Calculated properties

r2SCAN ΔSCF on HSE06 geometries predicts that a Si atom (bonded to 1 F at 1.57 Å, 1 O at 1.66 Å and 2 N at 1.69 to 1.74 Å; bonded to the added F; 3.4 Å into the amorphous Si2N2O from the interface) at a Si dangling bond (backed by two N and one O) with added F (charge 0; 3.2 Å into the amorphous Si2N2O from the interface) in a stack of Si<sub>2</sub>N<sub>2</sub>O/Si(001) (remark: atoms' shifts narrowly missed their lab check; one small model of the interface; the frozen core made Si's shifts 12% too large in test molecules; includes this model's interface dipole) has a core-level Si 2p binding-energy shift (relative to the mean line inside the Si without the defect) of 3.64 eV.

CCSD(T)//ωB97X-D3(BJ) gives the capture of a free electron by vapor-phase TaCl<sub>5</sub>(AsH<sub>3</sub>) with dissociation to TaCl<sub>5</sub>⁻ + AsH<sub>3</sub> (remark: not checked against measurements) a thermochemical threshold energy at 0 K of -2.11 eV.

optB88-vdW//rev-vdW-DF2 gives the reaction Ir(MeCp)(cod)* → Ir(cod)* + (MeCp)* on Ir(111) precovered with 5.0 O per nm² (1.61 nm² cell, cod: 1,5-cyclooctadiene) (remark: the same calculation in rev-vdW-DF2 missed its lab check on clean surfaces' barriers; the barrier may be too high, as the path starts above the reactants' lowest state; the saddle is mainly another motion than the bond's breaking; the clean surface's value is doubtful) an energy of the transition state less that on the clean surface, both relative to the gas of 0.02 eV.

r2SCAN+rVV10 predicts that a gain peak (mostly the O-H stretch of OH bonded to Hf) in the infrared difference spectrum (after less before, reacting groups only, field normal to the surface, 20 cm-1 line width) of the step O-Hf(OMe)3* + H2O → O-Hf(OH)(OMe)2* + MeOH (earlier: Hf(OMe)4 monomer binds at O-H and loses OMe as MeOH) on α-cristobalite SiO<sub>2</sub>(101) with a single-silanol density of 4.9 nm⁻² (1.6 nm² supercell) (remark: such values missed their lab check in r2SCAN+rVV10; the product may have lower forms) has a harmonic wavenumber of 3814 cm-1.

TASK gives V_C near the interface of Al<sub>2</sub>O<sub>3</sub> on the 4H polytype of SiC, (0001) face (1.4 Å from the Al<sub>2</sub>O<sub>3</sub>/4H-SiC(0001) interface (Si face, interface 1), on the SiC side, site bonded to 4 Si) (remark: one site in one model; the defect moves or rebonds away from this site; not converged with the cell's size; the same calculation in HSE06 missed its lab check) an effective correlation energy U (charge +3) of -0.29 eV and an effective correlation energy U (charge +2) of 2.01 eV.

HSE06 on r2SCAN geometries gives an O atom (neighbours Ga at 1.87 Å (which has 5 O), Ga at 1.88 Å (5 O), In at 2.07 Å (6 O); 3.24 Å from the defect) at an O vacancy holding one H (charge +1; as H on metal; the missing O was bonded to 2 In and 1 Ga; nearest metals Ga at 1.9 Å, In at 2.7 Å, Ga at 3.0 Å, Ga at 3.2 Å and In at 3.2 Å) in indium gallium oxide (amorphous, 1 In per 2 Ga) (remark: such values missed their lab check; a learned potential made the glass) a quadrupole coupling C_Q of ¹⁷O of 4.52 MHz and a field-gradient asymmetry η of 0.38.

r2SCAN on r2SCAN+rVV10 geometries gives intact adsorbed MoO2Cl2 on wurtzite ZnO(10-10) fluorinated to 11.9 F/nm² (surface concentration Γ = 0.75 nm⁻²) (remark: the surface is metastable, as it has a lower form; partly dissociated, with a bond stretched by over 18%; at best metastable, as a reacted form is lower; a bond of the surface opens) a shift of the vacuum level by the adsorbate (relative to the adsorbate-free surface) of -0.17 eV.

r2SCAN+rVV10 gives the reaction H(g) + CH3* → CH4(g) (abstraction by a radical) at a surface Si atom on otherwise H-covered cubic SiC(001)-2×1 (3C polytype) (Si-H at a neighbouring site, 1.52 nm² periodic surface cell) (remark: not checked against measurements; the surface has already gained unpaired spins) an adsorption energy before reaction (negative if bound) of -0.68 eV.

r2SCAN meta-GGA predicts that an O atom (bonded to 3 Ga; 2.37 Å from the defect) at an O vacancy with one H 2.3 Å away (charge -1; as H on metal; the missing O was bonded to 2 Ga and 1 Zn; the metals nearest to the vacant site are Zn at 1.2 Å, Ga at 1.7 Å, Ga at 2.5 Å, Ga at 3.0 Å and Ga at 3.1 Å) in amorphous Ga-Zn oxide (Ga:Zn = 2:1) (remark: not checked against measurements; a learned potential made the glass; metals trap two of the electrons; without the cell's charged background, about 0.2 eV higher per unit of positive charge; with the core hole its sign may differ) has an initial-state O 1s binding-energy shift (relative to its element's mean in the defect-free film) of 0.24 eV and an initial-state O 1s binding-energy shift (relative to the same atom without the defect) of -0.22 eV.

r2SCAN+rVV10 predicts that ZrO<sub>2</sub>, o-phase, Pbca, antipolar (epitaxially strained to the (011) plane of the polar phase at +3% biaxial strain, in its own lowest-energy orientation) has a volume per cation site of 34.91 Å³ and a mean in-plane stress (positive if tensile) of 11.9 GPa.

r2SCAN on r2SCAN+rVV10 geometries gives a Si atom (in C3H9Si; bonded to 3 C, and to Al of the surface) of the adsorbed product of the step SiHMe3 → SiMe3* + H* on clean Al(111) surface (surface concentration Γ = 0.91 nm⁻²) (remark: the product may have lower forms) a Bader charge of Si (ground state) of 1.66 e, a Bader charge of Si (with the core hole, counting its charge) of 0.99 e and an adsorbate's gain of Bader electrons with the core hole (which overstates the charge transfer) of 0.60.

collision theory for hard spheres 5 Å across predicts that the formation of Ti(SiHClF)F<sub>3</sub> from TiF<sub>4</sub> and SiHCl via gas-phase insertion (remark: not checked against measurements; no saddle was found, and the real rate may be far lower; may be far slower at low pressure) has a log10 of an upper bound on the rate constant in cm³ molecule⁻¹ s⁻¹ (100 °C, high-pressure limit) of -9.5, a log10 of an upper bound on the rate constant in cm³ molecule⁻¹ s⁻¹ (200 °C, high-pressure limit) of -9.4, a log10 of an upper bound on the rate constant in cm³ molecule⁻¹ s⁻¹ (300 °C, high-pressure limit) of -9.4 and a log10 of an upper bound on the rate constant in cm³ molecule⁻¹ s⁻¹ (400 °C, high-pressure limit) of -9.3.